Q: What does RPBE//r2SCAN+rVV10 give for the etch step (*O)3Si(OH) + HF(g) + NH3(g) → (*O)2SiF(OH) + *OH + NH3(g) (HF breaking the Si-O back bond, with NH3 as the proton's relay) on amorphous SiO2 surface with 1.4 free OH/nm² (Si center with Si-O distances of 1.62, 1.63, 1.65 and 1.66 Å before reaction, 1.66 Å bond cleaved, 1.45 nm² simulation cell) (remark: r2SCAN+rVV10 missed its lab check on barriers; a higher saddle may lie on the way; one patch of a glass that a learned potential made; one site of one small amorphous model; the saddle covers only a later part of the step; the saddle covers only part of the step; the saddle may be that of another motion; the surface is metastable, as it has a lower form)?
A: The reverse barrier (from the adsorbed products) is 1.35 eV.

Task: estimate the RPBE//r2SCAN+rVV10 result for HBr-adsorbed rutile SnO2(110) (surface density 1.6 HBr nm⁻², no preadsorbed species) (1.29 nm² supercell) (remark: sensitive to the slab's thickness).
Answer: shift of the vacuum level from the unmodified surface (against the potential deep in the slab) -0.04 eV

Task: estimate the ωB97X-D3(BJ) result for the gas-phase protolysis Pt(NH2)F5 + NH3 → Pt(NH2)2F4 + HF.
Answer: Pt-F distance (reacting bond in the first reactant) 1.88 Å, Pt-F Mayer bond order (reacting bond in the first reactant) 0.78, Hirshfeld charge on the Pt in the first reactant 0.90 e, H-N distance (reacting bond in the second reactant) 1.01 Å and H-N Mayer bond order (reacting bond in the second reactant) 1.00

Q: What does rev-vdW-DF2 give for the reaction ZrCp2Cl2* + SiCl3* → ZrCp2Cl* + SiCl4* on Si-terminated ZrSi2(021) (axes c < a < b)?
A: The Zr-Cl distance in the transition state (breaking bond) is 3.49 Å, the Cl-Si distance in the transition state (forming bond) is 2.20 Å, the magnitude of the transition state's imaginary frequency (rigid slab) is 61 cm-1, the net Bader charge on the adsorbate in the transition state is -0.74 e and the zero-point correction to the forward barrier is -0.02 eV.

Task: estimate the harmonic transition-state theory on rev-vdW-DF2 result for HCOOH* dissociation to HCOO* + H* on CH2CHCHCH2/Ru(0001) with 2.0 CH2CHCHCH2 species/nm² (supercell area of 1.02 nm²) (remark: this method missed its lab check on clean surfaces' barriers).
Answer: log10 of the forward rate constant in s⁻¹ (200 °C) 13.0, log10 of the forward rate constant in s⁻¹ (300 °C) 13.1, log10 of the forward rate constant in s⁻¹ (400 °C) 13.1 and log10 of the backward rate constant in s⁻¹ (300 °C, per site at unit coverages) 4.0

Task: estimate the r2SCAN+rVV10 result for the reaction WF5* → WF4* + F* (further dissociation; following WF6 → WF5* + F*; the grafted W is bonded to one Ge of the surface) on bare Ge(100), with buckled dimers (p(2×2)) (1.28 nm² cell).
Answer: zero-point correction to the activation barrier -0.02 eV and zero-point correction to the reaction energy -0.02 eV

Q: What does r2SCAN+rVV10//rev-vdW-DF2 give for Cu(CF2C(O)CHC(CF3)O)(hfac) adsorbed on Al/Cu-terminated η2-CuAl(001) (axes b < c < a) (hfac: hexafluoroacetylacetonate) (remark: the same calculation in rev-vdW-DF2 missed its lab check; some starts fell apart, so it may be short-lived)?
A: The formation energy (against Cu(s), H2O(g), CH4(g), HF(g) and H2(g)) is 16.18 eV.

Q: What does optB88-vdW//rev-vdW-DF2 give for the reaction Ta(NH2)F5* → Ta(NH2)F4* + F* on N-terminated ε-TaN(10-11) (remark: the same calculation in rev-vdW-DF2 missed its lab check; a bond is so stretched that an adsorbate may be little more than its pieces)?
A: The activation barrier from the adsorbed reactant is 0.07 eV.